We ran r2SCAN on Ag2Si2Y in I4/mmm and found that its Y-site V_zz is 2.32 ×10²¹ V/m², its η_Q(Y) is 0.00, its Ag-site V_zz is -3.53 ×10²¹ V/m², its η_Q(Ag) is 0.00, its Si-site V_zz is 0.55 ×10²¹ V/m² and its η_Q(Si) is 0.00.
When Ba5PdAg2O in Cmc21 is calculated with r2SCAN, the volume is 37.0 Å³/atom.
We ran r2SCAN on Ge2PdPtSr in I-4m2 and found that its absorption cross section per unit volume of a small sphere in water from 400 to 700 nm is 26 μm²/μm³ and its absorption cross section per unit volume of a small sphere in water from 700 to 1350 nm is 8.4 μm²/μm³.
We ran r2SCAN on Ga3La2Rh2 in C2/m and found that its number of 5d electrons per lanthanum atom in filled states is 2.1, its lanthanum 5d band centre (filled states only, Fermi level at zero) is -2.53 eV, its number of 4f electrons per lanthanum atom in filled states is 0.2, its lanthanum 4f band centre (filled states only, Fermi level at zero) is -1.78 eV, its number of 4d electrons per rhodium atom in filled states is 8.3 and its rhodium 4d band centre (filled states only, Fermi level at zero) is -2.66 eV.